First-principles data

crystal, case, theory, remark, result
wurtzite Al0.75Sc0.25N with Mg on 2.08% of the cation sites and Si on 2.08% of the cation sites, "stress-free, one quasi-random Al34Sc12SiMgN48 cell", r2SCAN+rVV10, -, density 3.359 g/cm³; effective polar phonon frequency (perpendicular to c) 625 cm-1; effective polar phonon frequency (along c) 520 cm-1
"Al-doped, O-deficient tetragonal ZrO2 (P42/nmc) with Al on 6.25% of cation sites and compensating vacancies on 1.56% of O sites", "clamped to the polar phase's (111) plane at +1% biaxial strain, in its own lowest orientation, one quasi-random Zr30Al2O63 cell", r2SCAN+rVV10, -, density 5.856 g/cm³; effective polar phonon frequency 192 cm-1
solid Zn2(C8H18NO)2(Et)2 (C8H18NO has SMILES CC(CN(C)C)C(C)(C)[O-]), "molecular crystal, space group P21/c, 2 formula units per primitive cell", rev-vdW-DF2, -, density 1.338 g/cm³; lattice constant along the unique axis 9.243 Å; lowest optical phonon wavenumber at Γ 34 cm-1
Sc/Nb co-doped tetragonal HfO2 (P42/nmc) with 6.25% Sc and 6.25% Nb on the cation sites, "stress-free, one quasi-random Hf28Sc2Nb2O64 cell", r2SCAN+rVV10, "the tetragonal cell is distorted, and is tetragonal only on average", density 9.892 g/cm³